N vacancy in C4H2Cl2N4O2 (space group C2/c) (site 8f at 0.15 0.16 0.02) was studied in HSE06 hybrid DFT (remark: further charges may be stable), where its transition level above valence band (+1/0) equals 2.46 eV, its transition level below conduction band (+1/0) equals 1.04 eV, its transition level above valence band (0/-1) equals 2.83 eV and its transition level below conduction band (0/-1) equals 0.67 eV.
Within r2SCAN with HSE06 band edges, the Ti self-interstitial in titanium dioxide-II (space group #60) (remark: further charges may be stable) is found to have a transition level above valence band (+4/+3) of 3.03 eV, a transition level below conduction band (+4/+3) of 1.17 eV, a transition level above valence band (+3/+2) of 3.13 eV, a transition level below conduction band (+3/+2) of 1.06 eV, a transition level above valence band (+2/+1) of 3.47 eV and a transition level below conduction band (+2/+1) of 0.73 eV.
Within HSE06 hybrid DFT, N incorporated on the O sublattice paired with a Zn vacancy in IGZO (InGaZnO₄) (space group #10) (ordered alloy) (remark: N_O–v_Zn(-3) can rearrange into a lower defect; N_O–v_Zn can rearrange into a lower defect; at or just beyond a band edge in HSE06) is found to have a transition level above valence band (-2/-3) of 3.24 eV and a transition level below conduction band (-2/-3) of -0.26 eV.
Within HSE06 hybrid DFT, W incorporated on the Hf sublattice paired with a Hf vacancy in HZO (HfZrO₄) (space group #7) (ordered alloy) (remark: W_Hf–v_Hf(-4) may not be converged; W_Hf–v_Hf(-5) may not be converged; W_Hf–v_Hf can rearrange into a lower defect; a level of W_Hf–v_Hf may be missing) is found to have a transition level above valence band (-4/-5) of 5.12 eV and a transition level below conduction band (-4/-5) of 0.46 eV.
Br incorporated on the Se sublattice in paraguanajuatite (bismuth(III) selenide) (6c position, (x, y, z) = (0, 0, 0.21)) was studied in HSE06 hybrid DFT (remark: further charges may be stable), where its transition level above valence band (+1/0) equals 0.79 eV and its transition level below conduction band (+1/0) equals 0.00 eV.
A Ti antisite on the Mg site in TiMg₄N₄ (space group #2) (Wyckoff position 2i (0.25, 0.74, 0.5)) was studied in DD-RSH-CAM (remark: further charges may be stable), where its transition level above valence band (+2/+1) equals 2.19 eV and its transition level below conduction band (+2/+1) equals 1.06 eV.
Mg incorporated on the Sc sublattice in InScSe₂ (space group #160) was studied in r2SCAN+rVV10 with HSE06 band edges, where its transition level above valence band (0/-1) equals 0.00 eV and its transition level below conduction band (0/-1) equals 0.39 eV.
A Zn vacancy in AlZn₂AgSe₄ (space group #121) was studied in HSE06 hybrid DFT (remark: further charges may be stable), where its transition level above valence band (-1/-2) equals 0.81 eV and its transition level below conduction band (-1/-2) equals 1.40 eV.